| formula | symmetry | case | theory | remark | result |
|---|---|---|---|---|---|
| dissociative (e,2e) reaction of gas-phase CoCl2(AsH3) leading to neutral CoCl(AsH3) and the Cl⁺ ion | - | - | r²SCAN-D4//ωB97X-D3(BJ) | not checked against measurements | 0 K thermochemical limit for the reaction 16.59 eV |
| amorphous In-Ga-Zn oxide (In:Ga:Zn = 1:4:1) | - | O atom (bonded to 3 Ga; 3.89 Å from the defect) at interstitial H (charge -1; as a hydroxyl; nearest metals Ga at 2.4 Å, Ga at 2.5 Å, Ga at 2.9 Å, In at 3.1 Å and Ga at 3.3 Å) | r2SCAN | not checked against measurements; a learned potential made the glass; metals trap two of the electrons, and in HSE06 such forms are almost never as stable as charge +1; without the cell's charged background, about 0.2 eV higher per unit of positive charge; with the core hole its sign may differ | initial-state oxygen 1s core-electron binding energy minus its mean value in the film without defects 0.45 eV; initial-state chemical shift of the O 1s XPS binding energy from the same atom's defect-free value -0.08 eV |
| monoclinic HfO2 | - | B(Hf) defect, charge -1, B relaxed off the site, like an interstitial beside a vacancy, no free-carrier scattering, 1e20 defects/cm³, axes a < b < c | r²SCAN + T-matrix and Boltzmann transport | this method missed its lab check on dopants that give free carriers; the defect's scattering is probably a little low; the host's anharmonic force constants fit less well than usual | lattice contribution to the thermal conductivity parallel to a at 300 K 9.94 W/mK; b-axis lattice thermal conductivity κ_lat at 300 K 10.8 W/mK; lattice thermal conductivity κL along c* at 300 K 8.65 W/mK |
| reaction CH3OH* + F* → CH3O* + HF* on the Mo(111) surface | - | - | harmonic transition-state theory on r²SCAN+rVV10//rev-vdW-DF2 | the same calculation in rev-vdW-DF2 missed its lab check on barriers | log10 of the reverse rate constant in s⁻¹ at 300 °C, per site at unit coverages 12.5 |
| H-covered Si(110) | - | neutral Ge atom on Si's site, 1.25 nm² cell | rev-vdW-DF2//r²SCAN+rVV10 | r2SCAN+rVV10 missed its lab check | segregation energy from the 6th layer to the outermost layer, negative when segregation is favoured 0.11 eV; total-energy difference E_2nd layer − E_6th layer -0.01 eV; segregation energy from the 6th to the 3rd atomic layer, negative if favorable 0.00 eV; energy of the atom in the fourth layer relative to the sixth layer 0.00 eV |
| gaseous OsBr4 | - | name: osmium tetrabromide | ωB97X-D3(BJ) | a ground state's spin is unsure | central atom–ligand distance d(Os–Br) 2.325 Å; minimum Br-Os-Br angle 109 °; ∠(Br–Os–Br)_max 110 ° |
| melt-quenched amorphous InGaZnO4 (quench rate 270 K/ps) | - | O atom (bonded to 3 In and 1 Ga at 1.88 to 2.32 Å), no defects, quench #8 | LAK on r²SCAN geometries | such values missed their lab check; a learned potential made the glass; the sign means little, as η is near 1 | ¹⁷O quadrupole coupling constant (C_Q) -1.93 MHz |
| anatase TiO2 with 4 Zr for Ti in 8 formula units | - | one quasi-random cell, stress-free, space group P21, the ideal anatase cell's axes a ≤ b | PBEsol | not checked against measurements; functionals disagree on how polar it is; the cell is polar, so this may be a frozen ferroelectric's response; includes local shifts around the defects | P_ion (formal charges) 3.6 μC/cm2 |
| porous organosilicate glass (SiCOH) with a CH3:Si ratio of 2:3 (Si27C18O45H54 model) | - | reaction Si-O + HBr → Si-Br + H-O of one molecule with one Si-O bond, site selected for a low-energy activated complex, Si–O distance 1.64 Å, first shell of 3 O and 1 C for the attacked Si and 2 Si for the leaving O, Si–O–Si = 133° | transition-state theory on r²SCAN+rVV10 | not checked against measurements; the glass is a bond-switching model; rough, as the saddle's unstable mode wasn't resolved; no tunnelling or back reaction | log10(A/s⁻¹) at 900 °C (ZPE term included in A) 11.5 |
| F adsorbed on clean Al(110), coverage 6.7 nm⁻² | - | reaction 1/2 F2(g) → F(surface), surface area of 0.90 nm² per cell | rev-vdW-DF2//r²SCAN+rVV10 | r2SCAN+rVV10 missed its lab check; a rebuilt layer, which a real surface needn't reach | ΔEr averaged over coverage from 0 to this value -4.56 eV; coverage-averaged reaction energy, 4.4 nm⁻² → this coverage -4.65 eV |
| GaP | - | C(P) defect, N_defect = 1e20 cm^-3, charge state -1, free-carrier scattering omitted | r²SCAN + T-matrix and Boltzmann transport | this method missed its lab check on dopants that give free carriers | average inverse relaxation time for phonon-defect scattering at 0.5 THz (mass term only) 0.00066 ns⁻¹; average inverse relaxation time for phonon-defect scattering at 1 THz (mass term only) 0.011 ns⁻¹; average inverse relaxation time for phonon-defect scattering at 1.5 THz (mass term only) 0.062 ns⁻¹; average inverse relaxation time for phonon-defect scattering at 2 THz (mass term only) 0.23 ns⁻¹; average inverse relaxation time for phonon-defect scattering at 3 THz (mass term only) 2.2 ns⁻¹ |
| amorphous Al2O3 | - | one He atom, at one cell's bottleneck, in a ring of 6 Al and 6 O atoms, centred 1.7 Å from the nearest atom of the undisturbed glass, closest contact He to O 2.06 Å | rev-vdW-DF2 on r²SCAN+rVV10 geometries | not checked against measurements; a learned potential made the glass | overall permeation barrier along the optimal minimum-energy path (MEP) through the glass, referenced to the isolated gas species 1.55 eV; diffusion barrier (highest point on the lowest-barrier path through the glass, relative to the lowest-energy site) 1.26 eV |
| gas-phase dissociative electron attachment e⁻ + WO(OMe) → WO⁻ + OCH3 | - | - | ωB97M-V//ωB97X-D3(BJ) | not checked against measurements | 0 K thermochemical limit for the reaction 3.29 eV |
| NO/RuAl(110) adsorption system with a bare substrate | - | non-dissociative adsorption, θ = 1.00 nm⁻² | RPBE | at best metastable, as a reacted form is lower in r2SCAN+rVV10 | shortest N_ads–Ru_surf bond distance 1.77 Å |
| TiN | Fm-3m, cubic | one-dimensional strain normal to (110), laterally clamped | r2SCAN | run without spin, though a magnetic state lies lower at the highest stress; past the first instability in r2SCAN | lowest normal-mode frequency of a small supercell at tensile strain ε = 9% (centre-of-mass translations omitted, negative for an unstable mode) -0.96 THz; lowest normal-mode frequency of a small supercell at tensile strain ε = 12% (centre-of-mass translations omitted, negative for an unstable mode) -2.42 THz; lowest normal-mode frequency of a small supercell at tensile strain ε = 21% (centre-of-mass translations omitted, negative for an unstable mode) -4.02 THz |
| a 6-atom Rh cluster on bare cubic TaN(100), distorted | - | lowest heaped or upright form | PBEsol | a soft, vacancy-free slab, unlike the real crystal | minimum Rh-Rh interatomic distance in the cluster 2.53 Å; d_min to surface N 1.97 Å; cluster net charge from Bader analysis -1.72 e; μ_spin(cluster), Hirshfeld 0.0 μ_B; energy to detach the cluster from the support with its shape held frozen (positive if bound) 16.80 eV |
| clean Ge(001)-(2×1) surface | - | neutral Sn atom on Ge's site, A = 1.28 nm² per surface cell | rev-vdW-DF2//r²SCAN+rVV10 | r2SCAN+rVV10 missed its lab check | energy of the atom in the outermost layer relative to the ninth layer -0.49 eV; ΔE(9→2), negative when favorable -0.22 eV; E_seg(9→3), inter-row site, negative = favourable -0.20 eV; E(layer 4, between dimer rows) − E(layer 9) -0.11 eV; E(layer 4, under a dimer row) − E(layer 9) 0.02 eV; ΔE_seg (L9 → L6), <0 favourable -0.03 eV |
| SiMe3Cl adsorbed on Co(0001), with a full layer of H in fcc hollows | - | non-dissociative adsorption, θ = 1.19 nm⁻² | r²SCAN+rVV10 | not checked against measurements | E_ads (negative for stable adsorption) -0.41 eV |
| CoCp2 adsorbed on α-cristobalite SiO2(101) with 2.4 OSiMe3 and 2.4 OH per nm² | - | non-dissociative adsorption, θ = 0.61 nm⁻² | r²SCAN+rVV10 | distant slab atoms move, so it may depend on the cell's size; one of several forms of this termination | deformation energy of the surface 0.04 eV; distortion energy of the adsorbate, E_dist,ads 0.01 eV; interaction energy of the deformed adsorbate and surface -0.50 eV; E_ads,nl (nonlocal dispersion part of the adsorption energy) -0.35 eV |
| amorphous multicomponent oxide with In, Ga and Zn cations in a mole ratio of 5:1:6 | - | In atom (bonded to 6 O; 3.94 Å from the defect) at an O vacancy (charge 0; the missing O was bonded to 3 In and 1 Zn; nearest metals In at 1.5 Å, Zn at 1.8 Å, In at 2.3 Å, In at 2.9 Å and Zn at 3.3 Å) | LAK on r²SCAN geometries | such values missed their lab check, which had only other elements; a learned potential made the glass | quadrupole coupling constant C_Q of ¹¹⁵In -89 MHz |
| MgCp2 adsorbed on bare C54-TiSi2(001) | - | non-dissociative adsorption, θ = 0.64 nm⁻² | rev-vdW-DF2 | not checked against measurements; partly dissociated, with a bond stretched by over 18%; the thin slab distorts; the surface is metastable, as it has a lower form | E_ads (negative for stable adsorption) -1.50 eV |
| the gas-phase dissociative ionization e⁻ + SbCl2(NMe2) → SbCl2 + NMe2⁺ + 2 e⁻ | - | - | r²SCAN-D4//ωB97X-D3(BJ) | not checked against measurements; a ground state's spin is unsure; the ion is taken intact, though it has a lower isomer | 0 K thermochemical limit for the reaction 10.79 eV |
| Hhfac adsorbed on Ru(0001) | - | Hhfac: hexafluoroacetylacetone (enol) | detailed balance with unit sticking on optB88-vdW//rev-vdW-DF2 | the same calculation in rev-vdW-DF2 missed its lab check on binding energies | log10 k_des (s⁻¹) at 200 °C -4.9; log10 k_des (s⁻¹) at 300 °C -0.7; log10 k_des (s⁻¹) at 400 °C 2.2 |
| Ge | - | Cu(Ge) defect, lowest-energy structure taken separately for each charge | DD-r²SCAN | the spin is unsure | Ω_rel for q = -1 with EF at the valence-band maximum -4.3 Å³; ΔV_rel (q = -1, EF = EC) -12.1 Å³; minimum dE_f/dε over defect orientations for biaxial tensile strain in the (001) plane, q = -1, EF at the VBM -96 meV/%; (dE_f/dε_∥)_max over orientations, (001) biaxial strain, tension positive, q = -1, EF = E_VBM 87 meV/%; strain derivative of the defect formation energy for uniaxial stress along [110] (tensile strain positive), charge state -1, EF at the VBM, minimum over defect orientations -47 meV/%; strain coefficient of the formation energy (tension positive) for uniaxial loading along [110] with free lateral relaxation, most positive over orientations, charge -1, Fermi level at EV 43 meV/% |